DFT results

- amorphous HfO2 with 6.7 OH groups/nm², surface Hf atom (bonded to 5 O, and to O and Cl of the adsorbate; 3.0 Å below the adsorbate-free surface's top heavy atom) beside reacted SOCl2 (split into ClO2S (with O from the slab, on Hf) and Cl (on Hf)), adsorbed at an areal density of 0.84/nm²: PBEsol ΔSCF on r²SCAN+rVV10 geometries (remark: its lab check passed, but had no case like this; one small patch, and a learned potential made the glass; other products may be lower; less sure for a transition metal in a compound) binding energy offset of the hafnium 4f7/2 photoemission peak from the substrate's own peak 0.51 eV